YPtIn5 (P4/mmm) by r²SCAN -> DOS at EF 0.38 per eV per atom
orthorhombic Pt₂MoGe₂Si (No. 26) by r²SCAN -> DOS at EF 0.20 per eV per atom
orthorhombic BiCoSb (No. 31) by r²SCAN -> DOS at EF 0.33 per eV per atom
monoclinic AuAgPd₃ (No. 12) by r²SCAN -> DOS at EF 0.91 per eV per atom
tetragonal Pd₂IrTi₃ (No. 123) by r²SCAN -> DOS at EF 0.92 per eV per atom
hexagonal RuMgY (No. 189) by r²SCAN -> DOS at EF 0.59 per eV per atom
tetragonal CuNiCo₂N (No. 123) by r²SCAN -> DOS at EF 0.63 per eV per atom
tetragonal IrRh₃Ca₂As₄ (No. 115) by r²SCAN -> DOS at EF 0.43 per eV per atom